Calculated properties

grain-boundary Li in bcc Mo, S3 (111)[1-10] symmetric tilt boundary, substituting for Mo 1.9 Å from the boundary plane, one solute atom per 0.69 nm² by r2SCAN meta-GGA (remark: this method missed its lab check) -> energy of the segregated solute minus that of the solute on a substitutional site in bulk Mo -0.18 eV